Q: What does PBEsol ΔSCF on r2SCAN+rVV10 geometries give for a C atom (in C8H10O2Ru; bonded to O and Ru, and to 3 Ru of the surface; one of 2 alike) of the adsorbed product of the step Ru(dmbd)(CO)3 → Ru(dmbd)(CO)2* + CO* (dmbd = 2,3-dimethylbutadiene) on bare Ru(0001) surface (coverage 0.99 × 10¹⁴ cm⁻²) (remark: its lab check passed, but had no case like this; the product may have lower forms)?
A: The core-level C 1s binding energy (from the Fermi level, calibrated to one measured line) is 285.38 eV.

Task: estimate the r2SCAN ΔSCF on r2SCAN+rVV10 geometries result for a C atom (in C6H17HfN2Se; bonded to 2 H, N and C; one of 2 alike) of the adsorbed product of the step O-Hf(NEtMe)3* + H2Se → O-Hf(NEtMe)2(SeH)* + HNEtMe (earlier: Hf(NEtMe)4 binds at O-H and loses NEtMe as HNEtMe) on SiO₂(101) (α-cristobalite, single SiOH: 4.9 nm⁻²) (coverage 0.61 × 10¹⁴ cm⁻²) (remark: its lab check passed, but had no case like this; the product may have lower forms).
Answer: core-level C 1s binding energy (from the vacuum level of the adsorbate-free surface, calibrated to one measured line) 290.55 eV

Q: What does r2SCAN ΔSCF on r2SCAN+rVV10 geometries give for a C atom (bonded to 2 O and C, and to N of the surface) of intact adsorbed tBuCOOH on bare, unpassivated (100) TiN (coverage 0.86 × 10¹⁴ cm⁻²) (remark: its lab check passed, but had no case like this; at best metastable, as a reacted form is lower; the hole is probably overscreened in this small cell)?
A: The core-level C 1s binding energy (from the Fermi level, calibrated to one measured line) is 288.58 eV.

Task: estimate the PBEsol ΔSCF on r2SCAN+rVV10 geometries result for a C atom (bonded to 3 H and C) of intact adsorbed BuOH on HfO₂(1̄11) (monoclinic, hydroxylated, 2.3 terminal OH nm⁻² + 2.3 bridging OH nm⁻²) (coverage 0.76 × 10¹⁴ cm⁻²) (remark: its lab check passed, but had no case like this).
Answer: core-level C 1s binding energy (from the vacuum level of the adsorbate-free surface, calibrated to one measured line) 290.22 eV

Task: estimate the HSE06 ΔSCF on r2SCAN+rVV10 geometries result for a C atom (bonded to 3 H and N; C-N 1.48 Å; one of 7 alike) of intact adsorbed Hf(NMe2)4 on amorphous Si3N4 with 4.3 NH2 and 4.3 NH per nm² (coverage 0.86 per nm²) (remark: its lab check passed, but had no case like this; one small patch, and a learned potential made the glass; the surface is metastable, as it has a lower form; a bond of the surface opens).
Answer: core-level C 1s binding energy (from the vacuum level of the adsorbate-free surface, calibrated to one measured line) 289.91 eV

Q: What does r2SCAN ΔSCF on r2SCAN+rVV10 geometries give for a C atom (bonded to H and 2 C; one of 4 alike) of intact adsorbed benzotriazole on O-covered Mo(110) (0.50 ML, threefold sites, 2×1) (coverage 0.89 × 10¹⁴ cm⁻²) (remark: its lab check passed, but had no case like this)?
A: The core-level C 1s binding energy (from the Fermi level, calibrated to one measured line) is 284.25 eV.

Task: estimate the PBEsol ΔSCF on r2SCAN+rVV10 geometries result for a C atom (bonded to 3 H and N; one of 2 alike) of intact adsorbed 1,3-dimethylimidazol-2-ylidene on a-Al₂O₃ (7.2 OH/nm²) (coverage 0.90 × 10¹⁴ cm⁻²) (remark: one small patch, and a learned potential made the glass; the surface is metastable, as it has a lower form).
Answer: core-level C 1s binding energy (from the vacuum level of the adsorbate-free surface, calibrated to one measured line) 291.63 eV

Q: What does r2SCAN ΔSCF on r2SCAN+rVV10 geometries give for a C atom (bonded to 3 H and C) of intact adsorbed EtSH on InGaZnO₄ (amorphous, bare surface) (coverage 0.86 × 10¹⁴ cm⁻²) (remark: its lab check passed, but had no case like this; one small patch, and a learned potential made the glass; at best metastable, as a reacted form is lower)?
A: The core-level C 1s binding energy (from the vacuum level of the adsorbate-free surface, calibrated to one measured line) is 290.55 eV.

Task: estimate the PBEsol ΔSCF on r2SCAN+rVV10 geometries result for a C atom (in C6H16NSi; bonded to 3 H and C; one of 4 alike) of reacted SiH3(NiPr2) (split into C6H16NSi (on Si) and H (on Si)) on p(2×2) asymmetric-dimer reconstruction of clean Si(100) (coverage 0.85 × 10¹⁴ cm⁻²) (remark: its lab check passed, but had no case like this; other products may be lower).
Answer: core-level C 1s binding energy (from the vacuum level of the adsorbate-free surface, calibrated to one measured line) 290.41 eV

Task: estimate the RPBE ΔSCF on r2SCAN+rVV10 geometries result for a C atom (bonded to H and 2 C; one of 4 alike) of intact adsorbed MgCp2 on bare Ir(111) surface (coverage 0.98 × 10¹⁴ cm⁻²) (remark: its lab check passed, but had no case like this; partly dissociated, with a bond stretched by over 18%).
Answer: core-level C 1s binding energy (from the Fermi level, calibrated to one measured line) 283.81 eV

Task: estimate the PBEsol ΔSCF on r2SCAN+rVV10 geometries result for a C atom (bonded to H, 2 C and Mg, and to Ti of the surface) of intact adsorbed MgCp2 on clean (001)-oriented C54 TiSi₂ surface (coverage 0.64 × 10¹⁴ cm⁻²) (remark: its lab check passed, but had no case like this; the thin slab distorts; the surface is metastable, as it has a lower form; partly dissociated, with a bond stretched by over 18%).
Answer: core-level C 1s binding energy (from the Fermi level, calibrated to one measured line) 284.51 eV

Task: estimate the r2SCAN ΔSCF on r2SCAN+rVV10 geometries result for a C atom (in C10H9Ru; bonded to 2 C and Ru, and to 3 Co of the surface) of reacted RuCp2 (split into C10H9Ru (on Co) and H (on Co)) on bare Co(0001) (coverage 1.19 per nm²) (remark: its lab check passed, but had no case like this; other products may be lower).
Answer: core-level C 1s binding energy (from the Fermi level, calibrated to one measured line) 284.19 eV

Q: What does PBEsol ΔSCF on r2SCAN+rVV10 geometries give for a C atom (bonded to 2 H, O and C; one of 4 alike) of intact adsorbed Si(OEt)4 on bare NiAl(110) (coverage 1.08 per nm²) (remark: its lab check passed, but had no case like this; partly dissociated, with a bond stretched by over 18%; the hole is probably overscreened in this small cell)?
A: The core-level C 1s binding energy (from the Fermi level, calibrated to one measured line) is 286.74 eV.

Q: What does PBEsol ΔSCF on r2SCAN+rVV10 geometries give for a C atom (bonded to 2 H, O and C) of intact adsorbed EtOH on (111)-oriented CoSi₂ with a bare surface ending in the atomic planes Si, Co, Si (coverage 0.91 × 10¹⁴ cm⁻²) (remark: its lab check passed, but had no case like this)?
A: The core-level C 1s binding energy (from the Fermi level, calibrated to one measured line) is 286.76 eV.

Q: What does PBEsol ΔSCF on r2SCAN+rVV10 geometries give for a C atom (in C10H9Ru; bonded to H, 2 C and Ru; one of 6 alike) of reacted RuCp2 (split into C10H9Ru (on Al and Ru) and H (on Ru)) on bare, unpassivated (110) RuAl (coverage 1.00 × 10¹⁴ cm⁻²) (remark: its lab check passed, but had no case like this; other products may be lower)?
A: The core-level C 1s binding energy (from the Fermi level, calibrated to one measured line) is 284.74 eV.

Task: estimate the HSE06 ΔSCF on r2SCAN+rVV10 geometries result for a C atom (in C5HF6O2; bonded to O and 2 C, and to O of the surface) of reacted hexafluoroacetylacetone (enol) (split into C5HF6O2 (on Ga and O) and H (on O)) on bare β-Ga2O3(010) (coverage 0.73 per nm²) (remark: its lab check passed, but had no case like this; the surface is metastable, as it has a lower form; other products may be lower).
Answer: core-level C 1s binding energy (from the vacuum level of the adsorbate-free surface, calibrated to one measured line) 294.38 eV

Q: What does r2SCAN ΔSCF on r2SCAN+rVV10 geometries give for a C atom (in C4H12N, which has no bond to the surface; bonded to 2 H and 2 C; one of 2 alike) of reacted BuNH2 (turned into C4H12N (with H from the slab, with no bond to the surface)) on hydroxylated anatase TiO2(001), with 4.7 terminal OH per nm² (coverage 0.78 per nm²) (remark: the real surface's full reconstruction is left out; other products may be lower)?
A: The core-level C 1s binding energy (from the vacuum level of the adsorbate-free surface, calibrated to one measured line) is 290.61 eV.